First-principles data

formula, case, theory, remark, result
O vacancy close to the GaN(0001)/Al2O3 interface, "2.7 Å from the Ga-face GaN (0001) interface (interface 1) into the amorphous Al2O3, bonded to 3 Al", HSE06 hybrid DFT, one site in one model; shallow levels aren't counted; includes a wider rearrangement of the stack; a lower structure may be missing, sole stable charge state within the GaN band gap 2 e
η2-CuAl, -, RPBE, not checked against measurements, "electron-phonon coupling parameter 0.221; λ_tr along a (xx) 0.209; transport electron–phonon coupling strength λ_tr^yy, y along b 0.206; zz component of the transport electron-phonon coupling constant λ_tr 0.226; Allen-Dynes logarithmic average phonon frequency 20.7 meV"